Simulation summary

Q: What does GGA-PBEsol give for Zr4NiGa [P4/mcc]?
A: The average volume per atom is 18.8 Å³ per atom.

Task: estimate the EAM (force field) result for AuCo2NiPt4 [P4mm].
Answer: incompressibility 216 GPa

Task: estimate the PET-MAD-S 1.6 (machine-learned potential) result for Cu2LiY2 [P4/mbm] (at 8 GPa).
Answer: average volume per atom 18.9 Å³ per atom

Q: What does GGA-PBEsol give for Mg2AsBiO6 [R3] (on the lattice of Mg2ScBiO6)?
A: The Debye temperature (elastic) is 477.4 K.

Q: What does HSE give for AgCo4Ni3 [P3m1] (remark: doubtful: the cell isn't fully relaxed)?
A: The computed band gap is 0.00 eV.

Q: What does r2SCAN+rVV10 give for PbSeSnTe [Amm2]?
A: The average volume per atom is 29.9 Å³ per atom.

Task: estimate the CHGNet 0.3.0 (machine-learned potential) result for Cu2GeHgSeTe3 [Cm] (-2.4% biaxial strain in the (001) plane).
Answer: average volume per atom 27.8 Å³ per atom

Task: estimate the HSE result for CaO7SrV2 [C2].
Answer: ρ_calc 3.314 g/cm^3, mean nearest-neighbour (NN) spacing 1.818 Å, unit-cell parameter a 7.433 Å, unit-cell parameter b 9.488 Å, lattice constant c 4.959 Å and conventional unit cell angle β 101.8 °

Task: estimate the r²SCAN result for Ba3O9Rh2Sr [P-3m1] (at 3 GPa).
Answer: unit-cell parameter a 5.719 Å, lattice constant c 7.989 Å, ρ_calc 6.233 g/cm^3, mean nearest-neighbour (NN) spacing 2.126 Å, minimum distance from Ba to its nearest neighbors 2.491 Å and d_max from Ba to its first coordination shell 2.861 Å

Q: What does MACE-MPA-0 (machine-learned potential) give for AlNi4W [F-43m]?
A: The lowest Γ-point phonon frequency excluding acoustic modes (imaginary reported as negative) is -78.35 cm⁻¹.

Task: estimate the MACE-MPA-0 (machine-learned potential) result for Br2CuFeI2 [C2].
Answer: ΔH_f -0.49 eV per atom

Task: estimate the DFT-LDA result for CsKPdSe2 [Imm2].
Answer: harmonic mean of the directional hole effective masses 1.049 m₀

Task: estimate the GGA-PBEsol result for anatase-type zirconium oxide.
Answer: lowest Γ-point phonon frequency excluding acoustic modes (imaginary reported as negative) 123.1 cm⁻¹, one-third of the trace of the high-frequency dielectric tensor 4.476, directionally averaged long-wavelength refractive index 2.116 and Δn (n_e − n_o) -0.048
Measurements on ZrO2 (baddeleyite, P21/c) find a size of the birefringence of 0.07 (single crystal, at 589 nm). Measurements on ZrO2 (phase not stated) find an electronic permittivity of 4.8 (from refractive index squared) and a refractive index of 2.13.

Task: estimate the HSE result for Hg2Pb3S4Se [I-4m2].
Answer: computed direct band gap 1.380 eV

Task: estimate the GW (G0W0 from HSE06) result for Ge3N4O2Si [P1].
Answer: computed direct band gap 6.074 eV

Q: What does r²SCAN give for C2CrHfN2Ti2 [Cm] (Cm order with 42% unlike pairs)?
A: The magnetization M is 0.29 μB per atom.